{"formula": "rhombohedral Ge2Sn2S3Se", "sg": "R3m, no. 160", "case": "under +1.12% shear between [1-100] and [0001]", "xc": "GGA-PBEsol", "remark": "without LO-TO splitting", "maximum zone-center phonon frequency (no LO-TO splitting) [cm⁻¹]": 245}
{"formula": "tetragonal LaPd3Si", "sg": "P4mm, no. 99", "xc": "GGA-PBEsol", "remark": "without LO-TO splitting", "maximum zone-center phonon frequency (no LO-TO splitting) [cm⁻¹]": 381}
{"formula": "tetragonal SrAgPdGe2", "sg": "I-4m2, no. 119", "xc": "GGA-PBEsol", "remark": "without LO-TO splitting", "maximum zone-center phonon frequency (no LO-TO splitting) [cm⁻¹]": 211}
{"formula": "tetragonal PtNiAgAl3", "sg": "P4mm, no. 99", "case": "lattice fixed to that of PtNiCuAl3", "xc": "MACE-MPA-0 (machine-learned potential)", "remark": "without LO-TO splitting", "maximum zone-center phonon frequency (no LO-TO splitting) [cm⁻¹]": 401}
{"formula": "In4Sn2TeS", "sg": "I-4", "xc": "GGA-PBEsol", "remark": "without LO-TO splitting", "maximum zone-center phonon frequency (no LO-TO splitting) [cm⁻¹]": 215}
{"formula": "cubic RaHfO3", "sg": "Pm-3m, no. 221", "xc": "r2SCAN+D3(BJ)-ATM", "remark": "without LO-TO splitting", "maximum zone-center phonon frequency (no LO-TO splitting) [cm⁻¹]": 481}
{"formula": "monoclinic Pb3SnSe4", "sg": "C2/m, no. 12", "xc": "r²SCAN", "remark": "without LO-TO splitting", "maximum zone-center phonon frequency (no LO-TO splitting) [cm⁻¹]": 144}
{"formula": "tetragonal Ba2IrZnN", "sg": "P4/mmm, no. 123", "case": "uniaxial [110] strain of +2%", "xc": "HSE06", "remark": "without LO-TO splitting", "maximum zone-center phonon frequency (no LO-TO splitting) [cm⁻¹]": 798}
{"formula": "rhombohedral Ba2NiLi", "sg": "R3m, no. 160", "xc": "HSE06", "remark": "without LO-TO splitting", "maximum zone-center phonon frequency (no LO-TO splitting) [cm⁻¹]": 304}
{"formula": "rhombohedral CdSiF6", "sg": "R-3, no. 148", "xc": "SG4", "remark": "without LO-TO splitting", "maximum zone-center phonon frequency (no LO-TO splitting) [cm⁻¹]": 696}
{"formula": "delafossite YCuO2", "sg": "R-3m", "case": "-1% uniaxial strain along [11-20]", "xc": "r2SCAN+D3(BJ)", "remark": "without LO-TO splitting", "maximum zone-center phonon frequency (no LO-TO splitting) [cm⁻¹]": 688}
{"formula": "monoclinic PtNiSe4", "sg": "P2/m, no. 10", "xc": "r2SCAN+D3(BJ)", "remark": "without LO-TO splitting", "maximum zone-center phonon frequency (no LO-TO splitting) [cm⁻¹]": 268}
{"formula": "Sc2Co", "sg": "I4/mcm", "xc": "GGA-PBEsol", "remark": "without LO-TO splitting", "maximum zone-center phonon frequency (no LO-TO splitting) [cm⁻¹]": 253}
{"formula": "monoclinic SrAsH", "sg": "P2_1/m, no. 11", "xc": "r²SCAN", "remark": "without LO-TO splitting", "maximum zone-center phonon frequency (no LO-TO splitting) [cm⁻¹]": 1997}
{"formula": "monoclinic YScAu4", "sg": "C2/m, no. 12", "xc": "SG4", "remark": "without LO-TO splitting", "maximum zone-center phonon frequency (no LO-TO splitting) [cm⁻¹]": 241}
{"formula": "orthorhombic Sn2AlNbO6", "sg": "Pmm2, no. 25", "xc": "GGA-PBEsol", "remark": "doubtful: it relaxed to a cell whose proportions differ from the given one's by over 8%; without LO-TO splitting", "maximum zone-center phonon frequency (no LO-TO splitting) [cm⁻¹]": 728}
{"formula": "CrB-type YSi", "xc": "MACE-MPA-0 (machine-learned potential)", "remark": "without LO-TO splitting", "maximum zone-center phonon frequency (no LO-TO splitting) [cm⁻¹]": 292}
{"formula": "cotunnite-type PbBr2", "sg": "Pnma, no. 62", "xc": "r²SCAN", "remark": "without LO-TO splitting", "maximum zone-center phonon frequency (no LO-TO splitting) [cm⁻¹]": 149}
{"formula": "monoclinic LiYI4", "sg": "C2/m, no. 12", "xc": "HSE06+D3", "remark": "without LO-TO splitting", "maximum zone-center phonon frequency (no LO-TO splitting) [cm⁻¹]": 233}
{"formula": "tetragonal ScAl5N6", "sg": "P-4m2, no. 115", "xc": "r²SCAN", "remark": "without LO-TO splitting", "maximum zone-center phonon frequency (no LO-TO splitting) [cm⁻¹]": 856}
{"formula": "monoclinic CdTa2O6", "sg": "C2/m, no. 12", "xc": "r²SCAN", "remark": "without LO-TO splitting", "maximum zone-center phonon frequency (no LO-TO splitting) [cm⁻¹]": 854}
{"formula": "cubic TiO2", "sg": "Fd-3m, no. 227", "xc": "CHGNet 0.3.0 (machine-learned potential)", "remark": "without LO-TO splitting", "maximum zone-center phonon frequency (no LO-TO splitting) [cm⁻¹]": 627, "observed": "TiO2 (rutile, P42/mnm): highest zone-centre phonon 826 cm⁻¹ (B2g, highest Raman-active mode)"}
{"formula": "InFeB2O6", "sg": "R-3", "case": "-2% uniaxial strain along [11-20]", "xc": "GGA-PBEsol", "remark": "not the ground state; without LO-TO splitting", "maximum zone-center phonon frequency (no LO-TO splitting) [cm⁻¹]": 1226}
{"formula": "beta-W", "case": "-0.75% (001) biaxial strain", "xc": "GFN1-xTB (tight binding)", "remark": "without LO-TO splitting", "maximum zone-center phonon frequency (no LO-TO splitting) [cm⁻¹]": 402}